First-principles data

Within DFT (PBE), Hf2CoNi2PtSi4 in Cm (remark: doubtful: it includes the strain energy of another functional's geometry) is found to have an energy of mixing from Hf2CoNi3Si4 and Hf2CoPt3Si4 in the Cm structure of -1.968 meV/atom.